ΔSCF with r2SCAN gives the substitutional carbon complex at sites B(-2,0), B(0,0), B(0,1), N(-1,-1), N(0,-1) and N(0,0) in hexagonal boron nitride a triplet excitation energy of 1.04 eV.